Computed values

H interstitial near the GeO2–Ge(001) interface, depth of 2.4 Å in amorphous GeO2 from interface 1, 1 O neighbor(s) in charge state +1, 1 O neighbor(s) in charge state -1 by r2SCAN (remark: one site in one model; one charge is only metastable; the H stays a proton, with its electrons on the stack's own atoms; its depth differs with its charge; the same calculation in HSE06 missed its lab check) → defect level (+1/0) above EV of germanium -0.28 eV